formula  space group  system  theory  remark  result
IrPt2PdSi4  Pm, monoclinic  ε_[001] = -1.5%, uniaxial  DFT (PBE)  -  density of states within about 0.2 eV of the Fermi energy 0.245 states/eV per atom; ΔE vs. the undeformed cell 2.053 meV/atom; applied uniaxial stress (σ > 0 for tension) -3.031 GPa
Zn4Te3Se  Pm-3m  -  DFT (PBEsol)  -  density of states within about 0.2 eV of the Fermi energy 0.468 states/eV per atom
tantalum carbide (TaC)  P63/mmc, hexagonal  fixed TaN cell  revPBE  -  density of states within about 0.2 eV of the Fermi energy 0.617 states/eV per atom; average Fermi velocity 4.550 10⁵ m/s
MnCo6Pt  P4/mmm, tetragonal  +1.5% biaxial strain parallel to (100)  DFT (r2SCAN)  doubtful: the average over energy may be far from the value at the Fermi level itself, and can even change the other way  density of states within about 0.2 eV of the Fermi energy 0.823 states/eV per atom; spin polarization around the Fermi energy -63.79 %
WRu  Cmmm  on the lattice of WMo  DFT (PBEsol)  -  density of states within about 0.2 eV of the Fermi energy 1.258 states/eV per atom; average Fermi velocity 4.215 10⁵ m/s
SbB2N3  Fmm2, orthorhombic  fixed AlB2N3 cell  rev-vdW-DF2  -  density of states within about 0.2 eV of the Fermi energy 0.099 states/eV per atom
CrNbS4  P-6m2, hexagonal  -1% biaxial strain parallel to (0001)  rVV10  doubtful  density of states within about 0.2 eV of the Fermi energy 0.457 states/eV per atom; ΔE vs. the undeformed cell 3.305 meV/atom; ⟨σ∥⟩ (tension positive) -2.576 GPa
Bi2RuAlO6  C2/m, monoclinic  -  SCAN  -  density of states within about 0.2 eV of the Fermi energy 0.404 states/eV per atom